Computed values

1. Be4B6O12S (space group I-43m): r²SCAN computed electronic band gap 8.24 eV